DFT results

According to SevenNet-0 (machine-learned potential), orthorhombic barium strontium zirconium oxide BaSrZr₂O₆ (No. 25) has a total energy with respect to the I4̄2m structure of 11.74 meV per atom.